Simulation summary

The reaction O-H* + MoOCl4 → O-MoOCl3* + HCl at a full inhibitor layer of (dimethylamino)trimethylsilane (bound by SiMe3(NMe2) + H* → SiC3H9* + C2H7N; 2.8 per nm²), less one molecule per cell, on amorphous SiO2 with 4.1×10¹⁴ OH/cm² (1.45 nm² cell) was studied in optB88-vdW//r2SCAN+rVV10 (remark: not checked against measurements; one patch of a glass that a learned potential made; the slab has a lower form), where its ΔE_TS (vs. separated reactants) equals 0.20 eV, its E_a from the adsorbed state equals 1.01 eV, its E_TS(inhibited) − E_TS(uninhibited), each at its best site equals 0.62 eV, its adsorbed-product state energy with respect to the isolated reactants equals -0.25 eV and its E(separated products) − E(separated reactants) equals 0.05 eV.
Within rev-vdW-DF2//r2SCAN+rVV10, the reaction Ta(NtBu)(NMe2)3 → C10H26N4Ta* + H* (by C-H scission; Ta(NtBu)(NMe2)3 = (tert-butylimido)tris(dimethylamido)tantalum) at a full inhibitor layer of butanethiol (bound by BuSH → C4H9* + S* + ½ H2; 2.7 per nm²), less one molecule per cell, on W (110), bare (1.48 nm² cell) (remark: not checked against measurements; an unconfirmed saddle; the inhibitors move aside, over an unknown barrier) is found to have a ΔE_TS (vs. separated reactants) of 0.01 eV, an E_a from the adsorbed state of 0.78 eV and an E_TS(inhibited) − E_TS(uninhibited), each at its best site of 3.39 eV.